zirconium mononitride (ZrN) [Fm-3m], vacancy-assisted Sb migration, substituting for N, as a complex with a vacant N site; RPBE on r2SCAN geometries (remark: not checked against measurements); vacancy–solute binding energy, positive for attraction 0.17 eV
tungsten carbide (WC) [P-6m2], vacancy-assisted Ga migration, substituting for C, as a complex with a vacant C site; RPBE on r2SCAN geometries (remark: not checked against measurements); vacancy–solute binding energy, positive for attraction 0.38 eV
IrSi [Pnma], Pd migration by the vacancy mechanism, on Ir's site, paired with a vacancy of Ir, axes b < a < c; PBEsol on r2SCAN geometries (remark: not checked against measurements); vacancy–solute binding energy, positive for attraction 0.03 eV
molybdenum monocarbide (MoC) [P-6m2], vacancy-assisted Cd migration, substituting for C, as a complex with a vacant C site; RPBE on r2SCAN geometries (remark: not checked against measurements; the host rearranges differently round the pair and the lone vacancy); vacancy–solute binding energy, positive for attraction 0.58 eV
AlSc [Pm-3m], vacancy-assisted Au migration, substituting for Al, as a complex with a vacant Al site; optB86b-vdW on r2SCAN geometries (remark: not checked against measurements); vacancy–solute binding energy, positive for attraction 0.17 eV
diniobium nitride (Nb2N) [P-31m], vacancy-assisted La migration, substituting for Nb, as a complex with a vacant Nb site; RPBE on r2SCAN geometries (remark: not checked against measurements); vacancy–solute binding energy, positive for attraction 0.96 eV